| Formula | Symmetry | Theory | Heat of formation [eV/atom] |
|---|---|---|---|
| BiCl₆V | R3̄ | PBEsol | -1.1 |
| CaCo2Ge2 | I4/mmm | PET-OMat-S (machine-learned potential) | -0.5 |